Simulation summary

r²SCAN+rVV10 run on a-SiO2 terminated by OH at an areal density of 4.1 nm⁻², band of the Si-O stretch of O bonded to Hf and Si (mixed with the Hf-O stretch of O bonded to Hf and Si; one mode per cell) at the reacting site before the step O-H* + O-HfI3* → (O)2HfI2* + HI (earlier: HfI4 binds at O-H and loses I as HI), 1.5 nm² supercell (remark: not checked against measurements; one small patch, and a learned potential made the glass) finished: IR intensity per cell with the field normal to the surface = 320 km/mol